Computed values

La2NiO4 [Cmce], Ba substituting for La, 12.5% Ba by PBEsol (remark: doubtful: the moment doesn't fit the electron count, so bands are partly filled on this k-mesh) → density of states within about 0.4 eV of the Fermi level 0.231 states/eV per atom, spin polarisation near the Fermi level -30.71 %, net spin moment of the cell 3.566 μB, largest spin moment on one atom 0.721 μB
L12 titanium trialuminide, Si substitutional on Al (Si_Al), 1 in 48 by LDA → density of states within about 0.4 eV of the Fermi level 0.554 states/eV per atom